* Se₄VZr (P2₁), neutral missing vanadium atom (Va_V), relative to the pure elements, supercell of 24 atoms: DFT-HSE06 (remark: doubtful: it includes the strain energy of another functional's geometry) ΔEf 4.27 eV